Calculated properties

* ordered TiSi0.5Ge1.5 (space group C222), Ge_Si× center, 36-site supercell: DFT-HSE06 density of states within about 0.4 eV of the Fermi energy 0.296 states/eV per atom